We ran PBEsol ΔSCF on r2SCAN+rVV10 geometries on a surface Al atom (bonded to 3 O, and to C of the adsorbate; 0.2 Å above the adsorbate-free surface's top heavy atom) beside intact adsorbed CO on clean (0001)-oriented α-Al2O3 surface (at a coverage of 0.73/nm²) and found that its binding energy offset of the aluminum 2p3/2 photoemission peak from the substrate's own peak is 0.19 eV.